{"formula": "PrBr2Cl", "sg": "P21/m", "xc": "r²SCAN+rVV10", "mean electron mass [electron masses]": 1.30}
{"formula": "TiPd6Al", "sg": "P4/mmm", "xc": "r²SCAN", "unscreened plasma energy of free electrons [eV]": 3.41, "least unscreened plasma energy over polarisations [eV]": 2.96, "lowest plasmon [eV]": 20.57, "sunlight absorbed by an opaque piece [%]": 38, "daylight through a 10 nm film [%]": 11, "width of hyperbolic range [eV]": 0.00}
{"formula": "AgCd3PS6", "sg": "Cc", "xc": "r²SCAN", "r2SCAN gap without the coupling [eV]": 1.90}
{"formula": "Fr2Na3Cl5", "sg": "Immm", "xc": "r²SCAN+rVV10", "volume [Å³ per atom]": 31.4}